## Cu₂YCa₂ (P4/mbm)
r²SCAN results
mean Bader basin volume V_Bader of Ca: 15.9 Å³
mean Bader basin volume V_Bader of Y: 29.9 Å³
mean Bader basin volume V_Bader of Cu: 31.8 Å³